Simulation summary

compound, symmetry, functional, DOS within ~0.4 eV of EF [states/eV per atom]
ZrTiGe, P4/nmm, WC, 0.832